{"formula": "AgMgY", "sg": "P-62m", "case": "r2SCAN structure", "xc": "r2SCAN + spin-orbit coupling", "specific Sharvin conductance, (0001) plane [×10¹⁵ S/m²]": 0.635, "specific Sharvin conductance, (10-10) plane [×10¹⁵ S/m²]": 0.354, "specific Sharvin conductance, (11-20) plane [×10¹⁵ S/m²]": 0.357, "specific Sharvin conductance, (10-11) plane [×10¹⁵ S/m²]": 0.619}
{"formula": "isolated neutral S–V diatomic system", "case": "lowest electronic state found, spin-unrestricted", "xc": "scalar-relativistic r2SCAN", "⟨S²⟩(R = 1.8 Å)": 3.83}
{"formula": "β-Si3N4(0001) surface with 6.0 NH2 groups and 6.0 NH groups per nm²", "case": "etch step (*N)2(*NH)Si(OH) + HF(g) + H2O(g) → (*N)2(*NH)SiF + H2O(g) + H2O(g) (HF replacing OH, with H2O as the proton's relay), 1.50 nm² cell", "xc": "rev-vdW-DF2//r2SCAN+rVV10", "remark": "r2SCAN+rVV10 missed its lab check on barriers; a higher saddle may lie on the way", "activation energy from the adsorbed state [eV]": 1.61, "ΔE‡ measured from the separated reactants [eV]": 0.34, "reverse barrier from the adsorbed products [eV]": 1.49}
{"formula": "Cu", "sg": "Fm-3m", "case": "substitutional-interstitial Cl-H pair (Cl on the Cu site), 108-site supercell", "xc": "PBEsol on rescaled r2SCAN geometries", "remark": "not checked against measurements; only an order of magnitude, with no vibrational entropy", "base-10 logarithm of the mass-action constant for pair formation at 100 °C (dilute solution, concentrations per host atom)": 1.7, "base-10 logarithm of the mass-action constant for pair formation at 400 °C (dilute solution, concentrations per host atom)": 1.4}
{"formula": "non-crystalline In–Ga–Zn oxide with [In]:[Ga]:[Zn] = 2:1:3", "case": "O atom (bonded to 1 In, 1 Ga and 2 Zn; 3.19 Å from the defect) at an O vacancy holding one H (charge +1; as H on metal; the missing O was bonded to 1 In, 1 Ga and 2 Zn; nearest metals Ga at 1.8 Å, Zn at 2.0 Å, Zn at 2.4 Å, In at 2.6 Å and Zn at 3.5 Å)", "xc": "r2SCAN meta-GGA", "remark": "such values missed their lab check; a learned potential made the glass", "¹⁷O quadrupolar coupling constant C_Q [MHz]": -3.11, "η (EFG)": 0.37}
{"formula": "amorphous In-Ga-Zn oxide (In:Ga:Zn = 1:1:4)", "case": "O atom (bonded to 4 Zn; 3.23 Å from the defect) at interstitial H (charge -1; as H on metal; nearest metals Zn at 1.7 Å, In at 2.0 Å, Zn at 2.4 Å, Zn at 3.1 Å and Ga at 3.3 Å)", "xc": "HSE06 on r2SCAN geometries", "remark": "such values missed their lab check; a learned potential made the glass; usually not the lowest form at this charge", "¹⁷O quadrupolar coupling constant C_Q [MHz]": 2.07}
{"formula": "(Li, B)-codoped w-ZnO with Li on 4.17% and B on 4.17% of cation sites", "case": "stress-free, one quasi-random Zn44Li2B2O48 cell, single domain", "xc": "DFT (PBEsol)", "remark": "the same calculation in r2SCAN+rVV10 missed its lab check", "piezoelectric charge constant d33 [pm/V]": 10.9, "piezoelectric charge constant d31 [pm/V]": -5.5, "piezoelectric charge constant d15 [pm/V]": -12.7, "thin-film piezoelectric coefficient d33,f along c, substrate-clamped [pm/V]": 5.57}
{"formula": "an N dangling bond (backed by three Ga) near the interface of Si3N4 on the polar faces of Al0.25Ga0.75N", "case": "0.9 Å into the Al0.25Ga0.75N from interface 2, the N face, (000-1), of Al0.25Ga0.75N against Si3N4, total charge 0, reaction: N-H + H′2 → N-H′ + HH′", "xc": "HSE06 hybrid DFT", "remark": "one path at one site in one model; an end point may not be fully relaxed; more than one step, with one saddle converged; the path dips below its end; not checked against measurements", "energy of the transition state relative to the final state [eV]": 0.84}
{"formula": "Pd2Si", "sg": "P-62m", "case": "nitrogen trapped by the silicon vacancy, the lowest of the inequivalent Si sites, N next to 1 Si and 3 Pd, host Si displaced off the lattice sites", "xc": "RPBE on rescaled r2SCAN geometries", "remark": "not checked against measurements; the whole cell distorts, so it may depend much on the cell's size", "interstitial N–vacancy binding energy without zero-point correction (positive = attractive) [eV]": 0.44, "N–vacancy binding energy (relative to interstitial N, positive for attraction, with r2SCAN ZPE correction) [eV]": 0.43}
{"formula": "gaseous BCl2(NHtBu)⁺", "case": "doublet, cation of: (tert-butylamino)dichloroborane", "xc": "ωB97X-D3(BJ)", "Hirshfeld atomic charge of B [e]": 0.23, "q_Hirshfeld per Cl atom [e]": 0.06, "Hirshfeld charge on the tert-butylamido ligand [e]": 0.65, "Hirshfeld spin population on the B atom": 0.03, "Hirshfeld spin population on each Cl atom": 0.04, "Hirshfeld spin population on the tert-butylamido ligand": 0.89}
{"formula": "Pb2Y", "sg": "Cmcm", "case": "r2SCAN structure, axes c < a < b", "xc": "LAK", "specific Sharvin conductance, (001) plane [×10¹⁵ S/m²]": 0.586, "specific Sharvin conductance, (100) plane [×10¹⁵ S/m²]": 0.463, "specific Sharvin conductance, (010) plane [×10¹⁵ S/m²]": 0.389, "specific Sharvin conductance, (110) plane [×10¹⁵ S/m²]": 0.459, "specific Sharvin conductance, (101) plane [×10¹⁵ S/m²]": 0.510, "specific Sharvin conductance, (011) plane [×10¹⁵ S/m²]": 0.579}
{"formula": "Al3V", "sg": "I4/mmm", "case": "interstitial Al, D022 structure", "xc": "r2SCAN meta-GGA", "remark": "not checked against measurements; a lower path may exist; uses lower magnetic states in which it wasn't relaxed", "ΔVm (c axis) [Å3]": 5.2, "effective attempt frequency from the Vineyard formula, c direction [THz]": 2.6, "modulus of the saddle-point imaginary phonon frequency for c-axis migration [THz]": 3.2}
{"formula": "low-density a-InGaZnO4 (ρ = 5.53 g/cm³)", "case": "O atom (bonded to 3 Ga; 3.97 Å from the defect) at an O vacancy (charge 0; the missing O was bonded to 1 Ga and 2 Zn; nearest metals Zn at 1.7 Å, Ga at 1.9 Å, Zn at 2.5 Å, Zn at 3.3 Å and Ga at 3.8 Å)", "xc": "LAK on r2SCAN geometries", "remark": "such values missed their lab check; a learned potential made the glass; it may ionize in a larger cell", "¹⁷O quadrupolar coupling constant C_Q [MHz]": 4.25}
{"formula": "the gas-phase dissociative electron attachment e⁻ + InMe(OMe)2 → InMe(OMe)⁻ + OCH3", "xc": "CCSD(T)//ωB97X-D3(BJ)", "remark": "not checked against measurements", "thermochemical threshold Eth(0 K) [eV]": 1.41}
{"formula": "sapphire (Al2O3)", "case": "O_i, net spin 1 μB at charge -1 and 0 μB at charge -2", "xc": "HSE06 hybrid DFT", "remark": "one charge is never the lowest (negative U); such energies were too low in their lab check", "vertical luminescence energy for conduction-band electron capture, initial defect charge -1 [eV]": 1.30, "vertical photoionization energy for electron emission from charge state -2 [eV]": 6.97, "vertical transition energy for radiative hole capture, initial charge state -2 [eV]": 1.15, "vertical valence-band-to-defect transition energy, initial charge -1 [eV]": 6.81}
{"formula": "a-HfO2 slab with 6.7 surface OH per nm²", "case": "reaction APTES → Si(OEt)2(C3H8N)* + OEt* (with further changes of bonds; APTES = (3-aminopropyl)triethoxysilane), 1.19 nm² cell", "xc": "r2SCAN+rVV10", "remark": "this method missed its lab check on barriers; a lower path may exist; one patch of a glass that a learned potential made", "activation barrier from the adsorbed state [eV]": 0.83, "transition-state energy referenced to the reactants at infinite separation [eV]": -1.26}